PBEsol predicts that hcp thulium (-1% uniaxial strain along [11-20]) has a c-axis length of 5.771 Å, a D_calc of 9.076 g cm⁻³, a mean nearest-neighbour distance of 3.485 Å, a distance from thulium to the closest atom in its first coordination shell of 3.485 Å, a longest Tm bond length in the first coordination shell of 3.537 Å and an average strain perpendicular to the loading direction of 0.520 %. Experimentally, unstrained Tm (P63/mmc) has a density of 9321 kg/m³ (293 K). Experimentally, unstrained Tm (hcp, P63/mmc) has a = 3.53, c = 5.58 Å.

PBEsol predicts that SrCuNiAs2 (space group I-4m2) (-3% uniaxial strain along [100]) has a c-axis length of 10.73 Å, a D_calc of 6.791 g cm⁻³, a mean nearest-neighbour distance of 2.538 Å, a distance from arsenic to the closest atom in its first coordination shell of 2.370 Å, a longest As bond length in the first coordination shell of 2.397 Å and an average strain perpendicular to the loading direction of 1.632 %.